When La2Pt2Sn (Immm) is calculated with r²SCAN, the net magnetic moment μ is 0.00 μB per atom. We ran r²SCAN+rVV10 on trigonal Cl1 Gd1 O2 Tl2 (P-3m1) and found that its net magnetic moment μ is 0.00 μB per atom. We ran HSE on monoclinic As1 O4 Sb1 (P21/m) and found that its net magnetic moment μ is 0.00 μB per atom. We ran r²SCAN on trigonal PdF3 (palladium(II) hexafluoropalladate(IV)) (P-31c) and found that its net magnetic moment μ is 0.00 μB per atom. Experiment gives PdF3 (LiSbF6 type, R-3) a saturation moment per atom of 0.225 μB (4.2 K, magnetization vs 1/H). We ran GGA-PBE on tetragonal Ni1 Ta3 (I-4) and found that its net magnetic moment μ is 0.00 μB per atom. We ran r²SCAN on trigonal C2 Nb2 V1 (P3m1) and found that its net magnetic moment μ is 0.00 μB per atom. When AgSnF8 (C2/c) is calculated with r²SCAN, the net magnetic moment μ is 0.00 μB per atom. We ran r²SCAN+rVV10 on Ba3Yb2O5Br (P4/mmm) (remark: the magnetic order is undecided) and found that its net magnetic moment μ is 0.09 μB per atom.